{"compound": "beta-Si3N4", "space_group": "P63/m", "system": "complex of O in an interstitial position and a substitutional C impurity at the N site, charge 0, spin 1/2, on the N site with 3 Si at a mean 1.74 Å, about Cs symmetry, nucleus: N with 3 Si at 1.72 to 1.74 Å, 4.01 Å from the atom with the most spin, mean of 2 alike", "method": "DD-PBE0 on HSE06 geometries", "isotropic hyperfine parameter A_iso of ¹⁴N [MHz]": 1.11, "b(¹⁴N) in A∥ = a + 2b [MHz]": 0.83, "¹⁴N NQCC [MHz]": -2.27, "Voronoi spin population of the atom [electrons]": 0.013}